Simulation summary

With LDA, we obtain for Ba3MgGe2 in Pn-3m (remark: doubtful: the cell and its end members may not have kept one structure) an enthalpy of mixing ΔH_mix from the Fm-3m end members Mg2Ge and Ba2Ge of 132.3 meV/atom.